First-principles data

Q: What does PBEsol on rescaled r2SCAN geometries give for Ar trapped at a vacancy of N in TaN (space group P-62m) (remark: not checked against measurements; the small cell strains the interstitial, raising its energy)?
A: The log10 of the vacancies per host atom needed to trap half of the Ar (100 °C) is -28.4, the log10 of the vacancies per host atom needed to trap half of the Ar (400 °C) is -16.0 and the log10 of the vacancies per host atom needed to trap half of the Ar (800 °C) is -10.3.

Q: What does PBEsol on rescaled r2SCAN geometries give for Ar bound to the Si vacancy in Ti5Si3 (space group P6_3/mcm) (remark: not checked against measurements)?
A: The log10 of the vacancies per host atom needed to trap half of the Ar (100 °C) is -12.6, the log10 of the vacancies per host atom needed to trap half of the Ar (400 °C) is -7.6 and the log10 of the vacancies per host atom needed to trap half of the Ar (800 °C) is -5.4.

Q: What does r2SCAN+rVV10 on rescaled r2SCAN geometries give for Ar bound to the Si vacancy in CoSi2 (space group Fm-3m) (remark: not checked against measurements)?
A: The log10 of the vacancies per host atom needed to trap half of the Ar (100 °C) is -29.4, the log10 of the vacancies per host atom needed to trap half of the Ar (400 °C) is -16.2 and the log10 of the vacancies per host atom needed to trap half of the Ar (800 °C) is -10.1.

Q: What does PBEsol on rescaled r2SCAN geometries give for Ar bound to the Ti vacancy in TiSi2 (space group Cmcm) (remark: not checked against measurements; the lowest interstitial has a host atom off its site, which may take a high barrier to reach; the small cell strains the interstitial, raising its energy)?
A: The log10 of the vacancies per host atom needed to trap half of the Ar (100 °C) is -62.2, the log10 of the vacancies per host atom needed to trap half of the Ar (400 °C) is -34.5 and the log10 of the vacancies per host atom needed to trap half of the Ar (800 °C) is -21.6.